Simulation summary

Q: What does GGA-PBE give for the (010) surface of Hg2ZnTe3 (Imm2) (13.8 Å film)?
A: The surface energy per unit area is 0.11 J/m2.

Task: estimate the HSE06@PBE result for a (11-20)-oriented surface of trigonal BaTlSiH (P3m1) (film 6.8 angstroms in thickness).
Answer: IP 4.00 eV

Q: What does rigid-ion Morse (force field) give for a (001)-oriented surface of rock-salt strontia (film 12.8 angstroms in thickness)?
A: The surface energy per unit area is 0.59 J/m2.

Q: What does GGA-PBE give for a (11-20)-oriented surface of hexagonal calcium hydride chloride (CaHCl) (P63/mmc) (film 3.8 angstroms in thickness)?
A: The computed lowest direct band-gap energy E_dir is 3.093 eV.